Simulation summary

DD-PBE0 on HSE06 geometries run on hexagonal BN, Mg substitutional on B paired with a C substitutional on B, at the measured lattice, charge -1, spin 1/2, about C1 symmetry, nucleus: B with 3 N at 1.43 to 1.44 Å, 2.47 Å from the atom with the most spin (remark: this charge is never the stable one) finished: isotropic component of the boron-11 hyperfine interaction = 1.77 MHz, A_dip(¹¹B) (A∥ = A_iso + 2A_dip) = 1.42 MHz, CQ(¹¹B) = 3.56 MHz, Voronoi spin population of the atom = 0.026 electrons